compound; symmetry; case; observed; theory; remark; spin moment per Sm atom [μB]
α-samarium; R-3m; -; ordered moment = 0.1 μB (rhombohedral, for Sm); BLYP; 4f moments left out; 0.00
rock-salt SmTe; Fm-3m; 4f electrons in the valence; -; r²SCAN; -; 5.83
rock-salt SmS; Fm-3m; 4f electrons in the valence; -; RPBE; -; 5.68